Simulation summary

YSc3Al4Ge4 (No. 8) by PBEsol → longitudinal sound velocity v_l (polycrystalline) 5.985 km/s, polycrystalline shear wave velocity 3.490 km/s, Debye temperature from elastic wave velocities 438.4 K
SnSi5C6 (No. 25) by HISS → longitudinal sound velocity v_l (polycrystalline) 10.68 km/s, polycrystalline shear wave velocity 6.702 km/s, Debye temperature from elastic wave velocities 990.5 K
TaRuNi4 (No. 216) by MACE-MPA-0 (machine-learned potential) → longitudinal sound velocity v_l (polycrystalline) 6.066 km/s, polycrystalline shear wave velocity 3.152 km/s, Debye temperature from elastic wave velocities 454.4 K
Y3Ag2 (No. 65) by PBEsol → longitudinal sound velocity v_l (polycrystalline) 3.763 km/s, polycrystalline shear wave velocity 1.947 km/s, Debye temperature from elastic wave velocities 220.8 K